According to PBEsol on HSE06 geometries, a Si dangling bond (backed by three Si, a centre of the Pb family) (charge 0; spin moment 1 μB; 1.0 Å into the Si from the interface; nearest its centre are Si at 0.0 Å, Si at 2.3 Å and Si at 2.3 Å) in a stack of nitrided SiO2 on (110) silicon (remark: atoms' shifts narrowly missed their lab check; one small model of the interface) has an initial-state Si 2p binding energy shift due to the defect, for a single atom 0.0 Å from the defect centre of 0.12 eV, an initial-state contribution to the defect-induced Si 2p binding-energy shift ΔEB, averaged over 2 atoms 2.3 Å from the defect center (algebraically lower of 2 distinct shifts at that distance) of 0.00 eV, an initial-state Si 2p BE shift due to the defect for the atom with the higher of 2 distinct values 2.3 Å from its center of 0.06 eV, an initial-state O 1s binding energy shift due to the defect, for a single atom 3.2 Å from the defect centre of -0.01 eV, an initial-state O 1s binding energy shift due to the defect, for a single atom 3.4 Å from the defect centre of 0.01 eV and an initial-state Si 2p binding energy shift due to the defect, for a single atom 3.7 Å from the defect centre of 0.05 eV.